compound & symmetry & case & functional & remark & result \\
\hline
H$_2$O* → OH* + H* step on the (211) facet of Rh precovered with 1.7 hfac per nm² & - & 1.78 nm² cell, hfac: hexafluoroacetylacetonate & harmonic transition-state theory on rev-vdW-DF2 & this method missed its lab check on clean surfaces' barriers; the layer has a lower arrangement that the search missed; counts from the reactant's rearranged layer; the search may have missed a lower arrangement of the layer; any barrier to entering the layer is left out & log10 of the reaction probability per collision from the gas (300 °C, if the layer doesn't block it) -2.4 \\
amorphous Ga-Zn oxide (Ga:Zn = 2:1) & - & O atom (of a hydroxyl; neighbours Ga at 1.93 Å (which has 4 O), Ga at 1.95 Å (4 O); H at 0.973 Å; 0.97 Å from the defect) at an O vacancy with two H 3.4 and 5.8 Å away (charge +2; as one H on metal and a hydroxyl; the missing O was bonded to 2 Ga and 1 Zn; the metals nearest to the vacant site are Ga at 1.7 Å, Ga at 2.0 Å, Zn at 2.2 Å, Ga at 3.3 Å and Zn at 3.4 Å) & LAK ΔSCF on r2SCAN geometries & a learned potential made the glass; includes a lasting rearrangement of the glass; without the cell's charged background, about 0.2 eV higher per unit of positive charge & core-level O 1s binding-energy shift (relative to its element's mean in the defect-free film) 2.31 eV \\
amorphous oxide of Ga and Zn in the atomic ratio 5:1 & - & O atom (neighbours Ga at 1.87 Å (which has 4 O), Ga at 1.96 Å (5 O), Ga at 2.00 Å (4 O), Ga at 2.25 Å (5 O); 2.92 Å from the defect) at an O vacancy (charge +2; the missing O was bonded to 3 Ga; nearest metals Ga at 2.3 Å, Ga at 2.3 Å, Ga at 2.9 Å, Ga at 3.0 Å and Zn at 3.3 Å), broadened by 1 eV, energy scale aligned to the experimental peak of ZnO & LAK with a full core hole on r2SCAN geometries & such values missed their lab check; a learned potential made the glass; includes a lasting rearrangement of the glass & onset of the O K-edge absorption (where the cross-section reaches 0.25 Mb) 532.12 eV; centroid of the O K-edge absorption (over 528 to 548 eV) 538.95 eV; peak energy of the O K-edge absorption (1st of 2 peaks) 536.7 eV; peak energy of the O K-edge absorption (2nd of 2 peaks) 541.2 eV \\
baddeleyite (ZrO$_2$) & - & Tc$_\text{Zr}$, charge -1, spin 1, about C1 symmetry, nucleus: Tc with 6 O at 2.00 to 2.22 Å, part of the defect and with the most spin & HSE06 & - & net spin on the atom (in its Voronoi cell) 1.702 electrons; net s spin on the atom (in its PAW sphere) 0.007 electrons; net p spin on the atom (in its PAW sphere) 0.005 electrons; net d spin on the atom (in its PAW sphere) 1.574 electrons; net f spin on the atom (in its PAW sphere) 0.001 electrons \\
CH$_3$OH* → CH$_3$O* + H* step on the (0001) facet of Ru precovered with 1.3 hfac per nm² & - & 1.59 nm² cell, hfac: hexafluoroacetylacetonate & RPBE//rev-vdW-DF2 & the barrier may be too high, as the path starts above the reactants' lowest state & activation barrier from the adsorbed reactant 1.05 eV; reverse activation barrier from the separately adsorbed products 1.45 eV \\
atomic F on the Ir(100) surface & - & 1.7 F atoms/nm², most stable site & BEEF-vdW on rescaled rev-vdW-DF2 geometries & the same calculation in rev-vdW-DF2 missed its lab check on pure metals; the real surface reconstructs, unlike this one & adsorption energy (F taken from gaseous HF minus ½ H2, negative if exothermic) 0.02 eV \\
reaction NiCp(NO)* → Ni(cyclo[CCHCHCHCH])(NO)* + H* on Al-terminated Ni2Al3(10-11) & - & - & harmonic transition-state theory on RPBE//rev-vdW-DF2 & it probably has a faster way to split; only an estimate, as no saddle converged; further bonds break past the saddle & log10 of the forward rate constant in s⁻¹ (200 °C) 7.5; log10 of the forward rate constant in s⁻¹ (300 °C) 8.6; log10 of the forward rate constant in s⁻¹ (400 °C) 9.4; log10 of the backward rate constant in s⁻¹ (300 °C, per site at unit coverages) 8.4; log10 of the reaction probability per collision from the gas (300 °C) 0.0 \\
amorphous oxide of In and Zn in the atomic ratio 1:5 & - & O atom (neighbours Zn at 1.96 Å (which has 4 O), Zn at 1.98 Å (4 O), Zn at 2.13 Å (4 O), In at 2.17 Å (5 O); 2.84 Å from the defect) at an O vacancy (charge 0; the missing O was bonded to 4 Zn; nearest metals Zn at 1.7 Å, Zn at 1.9 Å, Zn at 2.1 Å, Zn at 2.8 Å and Zn at 2.9 Å), broadened by 1 eV, energy scale aligned to the experimental peak of ZnO & r2SCAN with a full core hole & not checked against measurements; a learned potential made the glass; it may ionize in a larger cell & peak cross-section of the O K-edge absorption (1st of 5 peaks) 0.98 Mb; peak cross-section of the O K-edge absorption (2nd of 5 peaks) 0.92 Mb; peak cross-section of the O K-edge absorption (3rd of 5 peaks) 0.89 Mb; peak cross-section of the O K-edge absorption (4th of 5 peaks) 0.44 Mb; peak cross-section of the O K-edge absorption (5th of 5 peaks) 0.40 Mb \\
the reaction AlI* → Al* + I* on Al/Rh-terminated RhAl(110) precovered with 8.9 O per nm² & - & 1.01 nm² cell & rev-vdW-DF2 & this method puts whole depositions too far uphill; the surface itself rearranges; may include a further rebuilding of the surface & reaction energy (each species adsorbed separately) -0.01 eV \\
HfO$_2$ in the antipolar Pbca structure with a cation-site Ti doping level of 12.5% & - & ε$_{xx}$ = ε$_{yy}$ = -2% referred to the polar phase's (111) plane, this phase's own lowest-energy orientation, one SQS realization, Hf$_{28}$Ti$_4$O$_{64}$ & r2SCAN+rVV10 & not checked against measurements & shortest edge of the pseudocubic cell 4.921 Å; middle edge of the pseudocubic cell 4.982 Å; longest edge of the pseudocubic cell 5.157 Å \\
AlSb & F$\bar{4}$3m & Na interstitial at the (111) intrinsic stacking fault, in the q = +1 charge state & HSE06 on r2SCAN geometries (VASP) & not checked against measurements; uncertain by about 0.005 eV from the potential step across the fault & segregation energy (on the lowest site in the fault, negative if bound, from the side of the polar fault on which the guest's energy is lower) -0.295 eV \\
a shorted capacitor of polar (Pca21) HfO2 (111) between Ru(0001) electrodes & - & 6 cation planes thick, hcp Ru strained to fit the film, abrupt single-domain model, polarization counted from cubic fluorite, with 1/2 O added and 1/2 H added for each outermost cation at its top interface, polarized away from the top interface, at the interface that the polarization points away from & r2SCAN+rVV10 & not checked against measurements & areal density of contacts from the film's Hf to the electrode's Ru 20.1 per nm²; shortest length of contacts from the film's Hf to the electrode's Ru 3.46 Å; mean length of contacts from the film's Hf to the electrode's Ru 3.72 Å \\
clean (0001) surface of cobalt & - & C atom (bonded to 3 H and N; one of 3 alike) of intact adsorbed NMe3, coverage = 1.19/nm2 & r2SCAN on r2SCAN+rVV10 geometries & - & Bader charge of C (ground state) 0.28 e; Bader charge of C (with the core hole, counting its charge) -0.81 e; adsorbate's gain of Bader electrons with the core hole (which overstates the charge transfer) 0.36 \\
an extra Ni atom in amorphous TiSi2O6 & - & mean over cells' lowest sites & PBEsol on r2SCAN geometries & not checked against measurements; a learned potential made the glass & transition level above valence band (+2/+1) 1.33 eV \\
amorphous Al2O3 with 7.2 OH per nm² & - & surface O atom (bonded to 2 Al; 2.7 Å below the adsorbate-free surface's top heavy atom) beside reacted OH (turned into H2O (with H from the slab, on Al)), coverage 0.90 per nm² & r2SCAN ΔSCF on r2SCAN+rVV10 geometries & its lab check passed, but had no case like this; one small patch, and a learned potential made the glass; the surface is metastable, as it has a lower form; other products may be lower; about the mean of a spin-split line & initial-state part of the O 1s shift (relative to the substrate's own line) 1.21 eV \\
In-Ga-Zn oxide (amorphous, 2:3:1 metal atomic ratio) & - & Zn atom (bonded to 4 O; 3.82 Å from the defect) at an O vacancy (charge 0; the missing O was bonded to 2 Ga and 1 Zn; nearest metals Ga at 1.6 Å, Ga at 1.7 Å, Zn at 2.7 Å, Ga at 3.4 Å and Zn at 3.5 Å) & HSE06 on r2SCAN geometries & such values missed their lab check; a learned potential made the glass & quadrupole coupling C_Q of ⁶⁷Zn 34.8 MHz \\
CH3 adsorbed on Al-terminated RuAl(100) precovered with 1.9 dmbd per nm² & - & 1.61 nm² cell, dmbd: 2,3-dimethylbutadiene & optB88-vdW//rev-vdW-DF2 & the same calculation in rev-vdW-DF2 missed its lab check on clean surfaces & adsorption energy (negative if bound) -2.38 eV \\
In-Ga-Zn oxide (amorphous, 10:1:1 metal atomic ratio) & - & O atom (bonded to 4 In at 2.14 to 2.32 Å), undefected host, quenched structure no. 6 & LAK on r2SCAN geometries & such values missed their lab check; a learned potential made the glass & quadrupole coupling C_Q of ¹⁷O -2.53 MHz \\
the reaction CH2CHC* → CHCHC* + H* on Al/Cu-terminated θ-CuAl2(101) & - & - & harmonic transition-state theory on optB88-vdW//rev-vdW-DF2 & the same calculation in rev-vdW-DF2 missed its lab check on barriers; the surface itself rearranges & log10 of the forward rate constant in s⁻¹ (200 °C) 2.1; log10 of the forward rate constant in s⁻¹ (300 °C) 4.1; log10 of the forward rate constant in s⁻¹ (400 °C) 5.5; log10 of the backward rate constant in s⁻¹ (300 °C, per site at unit coverages) 4.0 \\
3C-SiC & - & Zn$_\text{Si}$, 3C polytype, charge 0, spin 1, about C3v symmetry, nucleus: Si with 4 C at 1.85 to 1.89 Å, 1.85 Å from the atom with the most spin, mean of 3 alike & r2SCAN on HSE06 geometries & - & net spin on the atom (in its Voronoi cell) -0.001 electrons \\
CH$_2$C(C)CH$_2$(ads) → CH$_2$C(C)CH(ads) + H(ads) on Al-terminated D023-ZrAl$_3$(110) & - & - & RPBE//rev-vdW-DF2 & - & activation barrier from the adsorbed reactant 1.51 eV \\
β-Si$_3$N$_4$(0001) functionalized with NH$_2$ at 6.0/nm² and NH at 6.0/nm² & - & band of the skeletal bend at CH bonded to two C and Ru (mixed with the antisymmetric Ru-C stretch of CH bonded to two C and Ru; one mode per cell) at the reacting site after the step N-H* + Ru(EtCp)(dmpd) → N-Ru(EtCp)* + Hdmpd (dmpd = 2,4-dimethylpentadienyl), cell area 1.5 nm² & rev-vdW-DF2 & not checked against measurements; the product may have lower forms & infrared intensity (per cell, field normal to the surface) 1.0 km/mol \\
heavily silicon-doped AlSb (F-43m, 1.1×10²¹ dopant atoms/cm³ on 6.25% of the antimony sites) & - & non-SOC calculation, ordered array of charge-neutral dopants, undoped r2SCAN+rVV10 cell parameters & LAK on r2SCAN geometries & not checked against measurements & number of free holes per dopant 1 \\
amorphous oxide of Ga and Zn in the atomic ratio 1:1 & - & O atom (bonded to 2 Ga and 1 Zn; 2.74 Å from the defect) at interstitial H (charge -1; as H on metal; nearest metals Zn at 1.6 Å, Zn at 1.7 Å, Ga at 2.8 Å, Ga at 3.3 Å and Zn at 3.4 Å) & LAK on r2SCAN geometries & such values missed their lab check; a learned potential made the glass; usually not the lowest form at this charge; includes a lasting rearrangement of the glass & quadrupole coupling C_Q of ¹⁷O 3.53 MHz \\
zincblende Si$_{0.5}$Ge$_{0.5}$ & - & V$_\text{Si}$-C$_\text{Si}$ pair, an ordered alloy, charge +1, Cs symmetry, atom: the defect's C, with 4 Ge as neighbours & r2SCAN & the cell may be too small; may depend on the cell's size and k-points & on-site force constant (stiffest axis, with all other atoms held) 12.3 eV/Å²; on-site force constant (middle axis, with all other atoms held) 11.5 eV/Å²; on-site force constant (softest axis, with all other atoms held) 9.71 eV/Å² \\
an O vacancy near the interface of Si4O5N2 on Si(001) & - & 4.8 Å into the amorphous Si4O5N2 from interface 2, at a site bonded to 2 Si, Fermi level at the VBM of Si, against O2 molecules & HISS & one site in one model; the carrier is trapped on other atoms nearby; its rebonding leaves an atom further out short of a bond; not checked against measurements & formation energy (charge +1) 6.44 eV \\
clean (111) surface of aluminum & - & gain peak (mostly the C-O stretch of CO bonded to Ru) in the infrared difference spectrum (after less before, reacting groups only, field normal to the surface, 20 cm-1 line width) of the step Ru(dmbd)(CO)3 → Ru(dmbd)(CO)2* + CO* (dmbd = 2,3-dimethylbutadiene), cell area 1.1 nm² & r2SCAN+rVV10 & not checked against measurements; the product may have lower forms & infrared intensity gained (per cell, as that of one line of the same height) 160 km/mol \\
In on Si's site with added H near the interface of pseudomorphic Si0.75Ge0.25 on Si(001) & - & located in Si, interface 1 at a distance of 3.4 Å & TASK & one site in one model; shallow levels aren't counted & stable charge across the gap of Si0.75Ge0.25 0.00 e \\
Ga on Hf's site near the interface of amorphous HfO2 on amorphous InGaZn4O7 & - & 6.0 Å into the amorphous HfO2 from interface 2, at a site bonded to 6 O & r2SCAN & one site in one model; the glass itself may hold the carrier; involves a charge at which the stack's own anions bond to each other; the same calculation in HSE06 missed its lab check & transition level above valence band of amorphous InGaZn4O7 (+1/-1) 0.79 eV \\
P on In's site near the interface of pseudomorphic In0.5Ga0.5As on InP(001) & - & 3.8 Å into the InP from interface 1, at a site bonded to 4 P & HSE06 & one site in one model; one charge is only metastable; this method missed its lab check & transition level above valence band of InP (0/-1) 1.73 eV; transition level below conduction band of InP (0/-1) -0.41 eV \\
the reaction (CH3)2NNH2* → N(CH3)2* + NH2* on Mo(110) precovered with 5.3 I per nm² & - & 1.12 nm² cell & harmonic transition-state theory on RPBE//rev-vdW-DF2 & the barrier may be too high, as the path starts above the reactants' lowest state; the layer rearranges into a higher form than its reference, and a lower one may exist; may be too fast, as any rise to the separated fragments isn't counted; the reactant is unbound in this method, so this means little & log10 of the forward rate constant in s⁻¹ (200 °C) -0.3; log10 of the forward rate constant in s⁻¹ (300 °C) 1.9; log10 of the forward rate constant in s⁻¹ (400 °C) 3.4 \\
a Ga vacancy near the interface of SiO2 on the polar faces of Al0.25Ga0.75N & - & 0.8 Å into the Al0.25Ga0.75N from interface 1, the metal face, (0001), of Al0.25Ga0.75N against SiO2, at a site bonded to 3 N + 1 O & HSE06 & one site in one model & net spin moment (charge state +2) 1 μB; shortest distance across the vacancy, N-N (charge state +2) 1.16 Å; largest Hirshfeld spin of one atom, on N (charge state +2) 0.46 μB \\